DFT results

We ran r2SCAN+rVV10 with HSE06 band edges on 1T-titanium disulfide and found that its Fermi-level limit for hole doping measured upward from the top of the valence band is 0.43 eV and its n-type doping limit (E_CBM − EF) is -0.77 eV. We ran r2SCAN+rVV10 with HSE06 band edges on Tm on Cs's site in CsTmS2 in R-3m (remark: further charges may be stable) and found that its 0–0 transition energy for hole capture starting from charge state +1 is 2.22 eV, its reorganization energy for hole capture by the q = +1 defect is 0.68 eV, its mean energy of the phonons coupled to hole capture by a centre of charge +1 is 22 meV, its lower limit of the Huang-Rhys parameter for hole capture at q = +1 is 30.6, its classical barrier for nonradiative hole capture in charge state +1 is 0.87 eV and its peak emission energy Eem for hole capture at charge +1 (if radiative) is 1.54 eV. We ran r²SCAN on a dilute Nb impurity in ErCu4Al8 in I4/mmm, no. 139 (remark: it replaces Al; with a chemical potential of -0.06 eV for the replaced atom) and found that its dissolution energy from the elemental solute is 0.19 eV. We ran r2SCAN+rVV10 with HSE06 band edges on W on Nb's site in Ag3NbS4 in P-43m and found that its 0–0 transition energy for hole capture starting from charge state 0 is 1.28 eV, its reorganization energy for hole capture by the q = 0 defect is 0.08 eV, its peak emission energy Eem for hole capture at charge 0 (if radiative) is 1.20 eV and its photoluminescence linewidth at room temperature for recombination of a valence-band hole with the defect in charge state 0 is 0.15 eV. When the point defect Sb_Ge in Cu2CdGeSe2S2 in C2, no. 5 (Δμ at the growth limit of lowest defect ΔHf) is calculated with r2SCAN with HSE06 band edges, the E_form (EF at midgap) is 1.22 eV. We ran r²SCAN on a neutral N vacancy in ZrTi7N8 in Fm-3m (site 8c at 0.25 0.25 0.25, N-rich) and found that its defect formation enthalpy ΔHf is 2.92 eV. We ran HSE on the (010) surface of Cu2CdSnSeS3 in Cm, no. 8 (terminated by half a layer of CuS, with CuS beneath, from the bulk band edges) and found that its E_vac − E_CBM is 5.11 eV. We ran r²SCAN on Ga4TiO8 in C2/m, no. 12 and found that its formation energy relative to the convex hull is 5 meV/atom, its cohesive energy of the solid is 5.35 eV/atom and its density ρ is 5.21 g/cm^3. We ran r2SCAN+rVV10 on the (10-10) surface of AgC2N3 in P3121 (ending in N over C, half a plane of C2N2, N, Ag and N) and found that its occupied surface-state energy relative to the VBM is 0.35 eV and its isotropic surface stress f (tensile positive) is 0.0 N/m. When a random mixed crystal of In0.75Mn0.25N in P6_3mc, no. 186 is calculated with r²SCAN, the mean magnitude of ms(Mn) inside atomic spheres is 3.16 μ_B. We ran r2SCAN with HSE06 band edges on the point defect Al_Sn in Cu4CdZnSn2S8 in P-42m, no. 111 (Wyckoff 1c, x = 0, y = 0, z = 0.5, in the chemical potential limit that most favors the defect) and found that its E_form (EF at midgap) is 0.39 eV. We ran r2SCAN+rVV10 with HSE06 band edges on C on As's site in In3AlAs4 in P-43m (in the growth that favours it most) and found that its E_form (EF at midgap) is 2.18 eV. We ran r²SCAN on the (001) surface of tetragonal Rb2KScF6 (terminated by half a layer of Rb, with F beneath) and found that its γ_surf is 0.38 J/m^2. We ran r²SCAN on the (010) surface of monoclinic lutetium nickelate (terminated by 2 O, with Lu beneath, from the bulk band edges) and found that its VBM depth below vacuum is 5.73 eV. When the (110) surface of LiB13C2 in Imma, no. 74 (B-terminated, with B beneath, from the bulk band edges) is calculated with r²SCAN, the VBM depth below vacuum is 5.79 eV. We ran r2SCAN with HSE06 band edges on the point defect N_C in Al3BC3 in P6_3cm, no. 185 (Wyckoff 6c, x = 0.33, y = 0, z = 0.02, in the chemical potential limit that most favors the defect) and found that its defect formation energy at the valence band maximum (q = +1) is -0.74 eV. We ran r²SCAN on the point defect Va_Ta (q = 0) in CTGS (Ca3Ga3TaSi2O14) in P321, no. 150 (Ta-rich) and found that its formation energy before geometry optimization is 19.11 eV and its total magnetic moment change ΔM is 1 μ_B. We ran r2SCAN with HSE06 band edges on the point defect Sr_Ag in AgScSe2 in P-3m1, no. 164 and found that its ε(+/0) − Ev is 1.50 eV and its donor ionization energy (+/0) is 0.02 eV. When Al on Ge's site in Zn2GeSiP4 in I-4 (in the growth that favours it most) is calculated with r2SCAN with HSE06 band edges, the defect formation energy at the valence band maximum (q = 0) is 0.91 eV and the defect formation energy at the valence band maximum (q = -1) is 0.94 eV. We ran PBE0 on Si_Hf-Si_Hf in ordered Hf0.5Zr0.5O2 in Pc, no. 7 (ordered alloy structure) and found that its binding energy of the complex ((Si_Hf-Si_Hf) (q = +1) from Si_Hf (q = 0) + Si_Hf (q = +1), isolated defects minus complex) is 1.06 eV and its binding energy of the complex ((Si_Hf-Si_Hf) (q = 0) from Si_Hf (q = 0) + Si_Hf (q = 0), isolated defects minus complex) is 0.87 eV. When a neutral S vacancy in Rb2CuVS4 in Fddd (S-rich) is calculated with r2SCAN+rVV10, the defect formation enthalpy ΔHf is 3.19 eV. We ran r2SCAN+U on the (01-12) surface of ScInW2O8 in P-3m1, no. 164 (O-terminated, with O beneath) and found that its isotropic surface stress f (tensile positive) is 0.2 N/m. When the point defect Va_O in O1-nickel dioxide is calculated with r2SCAN+rVV10 with HSE06 band edges, the number of singly occupied orbitals in the 0 charge state is 0.00 and the number of singly occupied orbitals in the -1 charge state is 1. When the (102) surface of ordered BeSe0.5S0.5 in I-42d, no. 122 (Be2SeS-terminated, with Be2SeS beneath, from the bulk band edges) is calculated with HSE, the E_vac − E_CBM is 3.03 eV.